First-principles data

formula & case & functional & remark & eQV_zz/h at the ⁷⁵As nucleus [MHz] & net unpaired spin inside the atomic Voronoi polyhedron [electrons] \\
\hline
gallium arsenide & Se$_{As}$-H$_{i}$ pair, charge +1, spin 1/2, about C3v symmetry, nucleus: As with 4 Ga at 2.42 to 2.46 Å, 3.63 Å from the atom with the most spin, mean of 3 alike & r²SCAN on HSE06 geometries & this charge is never the stable one & 13.4 & 0.007 \\